We ran DFT (PBEsol) on Mo$_{5}$Pt$_{4}$ in I4/mmm, No. 139 and found that its energy of formation is -0.24 eV/atom.

We ran PET-OMat-S (machine-learned potential) on Mn$_{3}$Fe$_{6}$Si$_{2}$Ge in Immm, No. 71 and found that its energy of formation is -0.28 eV/atom.

When ordered RbKAgAs$_{0.75}$P$_{0.25}$ in Cm, No. 8 is calculated with r2SCAN meta-GGA, the energy of formation is -0.47 eV/atom.

We ran vdW-DF3-opt2 on PdIn$_{2}$ in Fddd, No. 70 (remark: doubtful: it includes the strain energy of another functional's geometry) and found that its energy of formation is -0.39 eV/atom.

We ran PET-OMat-S (machine-learned potential) on SrPdIn$_{4}$ in Cmcm, No. 63 and found that its energy of formation is -0.47 eV/atom.

We ran SOGGA on Pt8Si in I4/mmm and found that its energy of formation is -0.20 eV/atom.

We ran PET-OMat-S (machine-learned potential) on CoCuAl in P3m1, No. 156 and found that its energy of formation is -0.03 eV/atom.

We ran r2SCAN meta-GGA on BaIr in P63/mmc and found that its energy of formation is -0.31 eV/atom.

We ran PET-OMAD-S (machine-learned potential) on W$_{2}$Mo in I4/mmm, No. 139 and found that its energy of formation is 0.00 eV/atom.

When RuPtP in F-43m, No. 216 is calculated with DFT-LDA (remark: doubtful: it includes the strain energy of another functional's geometry), the energy of formation is -0.52 eV/atom.

We ran r2SCAN meta-GGA on ordered Hf$_{2}$Ir$_{2}$CoNiAl$_{1.5}$Ga$_{0.5}$ in Fmm2, No. 42 (remark: doubtful: it includes the strain energy of another functional's geometry) and found that its energy of formation is -0.85 eV/atom.

We ran DFT (PBEsol) on W$_{4}$Mo$_{2}$C$_{3}$ in Cm, No. 8 and found that its energy of formation is -0.13 eV/atom.

When LaPt$_{4}$ in I4/mmm, No. 139 is calculated with vdW-DF, the energy of formation is -0.63 eV/atom.

We ran BEEF-vdW on LiAgScAlSe$_{4}$ in I-4, No. 82 and found that its energy of formation is -1.05 eV/atom.

We ran DFT-LDA on Ni$_{2}$Cu$_{3}$Al$_{2}$In$_{3}$ in Cm, No. 8 (remark: doubtful: it includes the strain energy of another functional's geometry) and found that its energy of formation is -0.20 eV/atom.

We ran r²SCAN+D3(BJ) on Li2PdI6 in P-31m and found that its energy of formation is -0.93 eV/atom.

When Hf$_{2}$ZrV$_{2}$Se$_{10}$ in C2/m, No. 12 is calculated with BEEF-vdW (remark: doubtful: it includes the strain energy of another functional's geometry), the energy of formation is -1.00 eV/atom.

We ran WC on Rb4PtAsP in C2/m (remark: doubtful: it includes the strain energy of another functional's geometry) and found that its energy of formation is -0.37 eV/atom.

We ran HSE06 hybrid DFT on Sc$_{4}$AlInN$_{6}$ in Cmmm, No. 65 and found that its energy of formation is -1.48 eV/atom.

We ran HSE06 hybrid DFT on Co$_{4}$Pt$_{3}$Mn$_{2}$ in C2/m, No. 12 (remark: doubtful: it includes the strain energy of another functional's geometry) and found that its energy of formation is -0.29 eV/atom.

We ran r²SCAN+D3(BJ) on InSb$_{3}$Te$_{6}$ in Pm, No. 6 and found that its energy of formation is -0.20 eV/atom.

When TiNi5 in F-43m is calculated with optB88-vdW, the energy of formation is -0.25 eV/atom.

When Cs$_{2}$PtF$_{4}$Cl$_{2}$ in I4/mmm, No. 139 is calculated with DFT (PBEsol), the energy of formation is -1.89 eV/atom.

When Sc2HfGe2 in P4/mbm is calculated with r2SCAN meta-GGA, the energy of formation is -0.79 eV/atom.